Calculated properties

formula; space group; case; theory; remark; electron affinity [eV]
Cd2 S1 Se1 (100) surface; #59; 9.7 Å thick layer; HISS; doubtful; 5.06
In2 Te3 Zr1 (010) surface; #12; 12.8 Å thick layer; hybrid DFT (HSE06); -; 4.21